Q: What does r²SCAN give for Zn$_{\mathrm{Ta}}$ in Ba$_3$SrTa$_2$O$_9$ (barium strontium tantalum oxide) (No. 164) (1/4 substitution)?
A: The cell length a is 5.932 Å, the c-axis length is 7.573 Å, the avg. dopant–NN distance (6 neighbors) is 2.031 Å and the atomic volume change ΔΩ/Ω$_0$ is -0.996 %.

Q: What does r²SCAN give for Ta$_2$Nb$_5$ intermetallic (No. 139)?
A: The cell length a is 3.303 Å, the c-axis length is 23.13 Å, the crystal density is 10.87 g/cm^3, the mean nearest-neighbor separation is 2.858 Å and the minimum interatomic distance is 2.855 Å.

Task: estimate the r²SCAN result for Ge$_2$SiC (No. 160).
Answer: cell length a 3.574 Å and c-axis length 36.20 Å

Q: What does r²SCAN give for Si$_{\mathrm{Bi}}$ in Mg$_2$InBi intermetallic (No. 123) (1/8 substitution)?
A: The cell length a is 4.821 Å, the c-axis length is 4.197 Å, the avg. dopant–NN distance (12 neighbors) is 3.135 Å and the atomic volume change ΔΩ/Ω$_0$ is -2.115 %.

Q: What does r²SCAN give for Ti6Ga2N (P4/mmm)?
A: The cell length a is 4.077 Å and the c-axis length is 8.003 Å.

Q: What does HSE06 give for N$_{\mathrm{O}}$ (site 1 of 2) in Ni$_2$InTaO$_6$ (nickel indium tantalum oxide) (No. 146) (1/24 substitution)?
A: The cell length a is 5.198 Å, the c-axis length is 14.19 Å, the avg. dopant–NN distance (4 neighbors) is 2.064 Å and the atomic volume change ΔΩ/Ω$_0$ is 0.187 %.

Task: estimate the r²SCAN result for KHgC2N2I (Cmcm).
Answer: cell length a 4.445 Å, b-axis length 16.22 Å and c-axis length 9.686 Å

Task: estimate the PBEsol result for In$_{\mathrm{Pd}}$ in WPdNi$_6$ intermetallic (No. 123) (1/4 substitution).
Answer: cell length a 3.600 Å, c-axis length 7.169 Å, avg. dopant–NN distance (12 neighbors) 2.596 Å and atomic volume change ΔΩ/Ω$_0$ 1.001 %